First-principles data

1. AlNb2GaSb2 (P-4m2): PBEsol+DMFT long-time d-shell moment in the paramagnet (maximum over sites) 0.122 Bohr magnetons, largest instantaneous d-shell magnetic moment 1.754 Bohr magnetons, quasiparticle mass enhancement 1.100
2. WMoS3Se (P3m1): PBEsol+DMFT long-time d-shell moment in the paramagnet (maximum over sites) 0.000 Bohr magnetons, largest instantaneous d-shell magnetic moment 1.728 Bohr magnetons
3. orthorhombic TiZrMgO5 (Cmc21, no. 36), at 8 GPa: PBEsol+DMFT long-time d-shell moment in the paramagnet (maximum over sites) 0.035 Bohr magnetons, largest instantaneous d-shell magnetic moment 1.171 Bohr magnetons
4. rhombohedral Co2IrLa (R-3m, no. 166), lattice fixed to that of LaFeCo2: PBEsol+DMFT long-time d-shell moment in the paramagnet (maximum over sites) 0.686 Bohr magnetons, largest instantaneous d-shell magnetic moment 1.564 Bohr magnetons, quasiparticle mass enhancement 1.951
5. trigonal ordered VI0.25Br1.75 (P3m1, no. 156): PBEsol+DMFT (remark: not the ground state) long-time d-shell moment in the paramagnet (maximum over sites) 2.994 Bohr magnetons, largest instantaneous d-shell magnetic moment 3.082 Bohr magnetons
6. tetragonal NiHfSrAs2 (I-4m2, no. 119): PBEsol+DMFT long-time d-shell moment in the paramagnet (maximum over sites) 0.034 Bohr magnetons, largest instantaneous d-shell magnetic moment 0.988 Bohr magnetons
7. tetragonal Fe2LaGe2 (I4/mmm, no. 139): PBEsol+DMFT long-time d-shell moment in the paramagnet (maximum over sites) 0.474 Bohr magnetons, largest instantaneous d-shell magnetic moment 1.829 Bohr magnetons, quasiparticle mass enhancement 1.517
8. cubic BiRh4Mn4Sb3 (P-43m, no. 215): PBEsol+DMFT long-time d-shell moment in the paramagnet (maximum over sites) 3.838 Bohr magnetons, largest instantaneous d-shell magnetic moment 3.951 Bohr magnetons